Simulation summary

At the r2SCAN+rVV10 level, La5 Se8 Y3 in R-3m, No. 166 shows a volume of 26.4 Å³ per atom.

At the r2SCAN level, Au1 Co2 Sc6 in Immm, No. 71 shows a volume of 19.4 Å³ per atom.